Simulation summary

[DFT-PBEsol] Ti8Mn4Be3Os (Pm-3m, No. 221) (remark: doubtful: it includes the strain energy of another functional's geometry): excess enthalpy over a mechanical mixture of Fm-3m Ti2MnOs and Fm-3m Ti2MnBe = 12.92 meV per atom